B2Ga2InP5 (space group I-4m2), (100)-oriented surface, 3.6 Å thick layer by GGA-PBEsol => calculated smallest direct gap 0.898 eV
Cd2MgSeTe2 (space group Cm), (010)-oriented surface, 11.2 Å thick layer by LAK => calculated smallest direct gap 2.270 eV